Computed values

formula  case  method  remark  trap energy ET − EV for the 0/-2 transition, with respect to the a-InGaZn4O7 valence band [eV]
zinc substituting for hafnium near the interface of amorphous HfO2 on amorphous InGaZn4O7  1.1 Å into the amorphous HfO2 from interface 2, at a site bonded to 6 O  HISS  one site in one model; involves a charge at which the stack's own anions bond to each other; not converged with the cell's size; the same calculation in HSE06 missed its lab check  1.80